Crystal  System  Method  Remark  Result
an N dangling bond (backed by two Ga and one Al) with added F near the interface of Si3N4 on the polar faces of Al0.25Ga0.75N  1.1 Å into the Al0.25Ga0.75N from interface 2, the N face, (000-1), of Al0.25Ga0.75N against Si3N4  r²SCAN  one site in one model; the site was built around H, so may be tight; a lower structure may be missing; the passivant doesn't stay bonded at the defect; the defect moves or rebonds away from this site; not checked against measurements  energy of reaction for passivation, with the atomic chemical potential fixed by F2 molecules and EF at the centre of the Al0.25Ga0.75N band gap (negative if energy is released) -1.52 eV; passivation energy using HF, liberating 1/2 H2, negative when exothermic, with EF at gap centre of Al0.25Ga0.75N 1.30 eV
O vacancy with added 2 F near the interface of SiO2 on the polar faces of 4H-SiC (model 3)  0.8 Å into a-SiO2 from interface 1 (a-SiO2 on Si-face (0001) 4H-SiC)  HISS  one site in one model; not checked against measurements  defect passivation energy (products minus reactants) for a molecular F2 reservoir, with EF midway between the VBM and CBM of 4H-SiC -8.84 eV; passivation reaction energy (negative if exothermic) from 2 HF, releasing H2 (Fermi level at mid-gap of 4H-SiC) -2.76 eV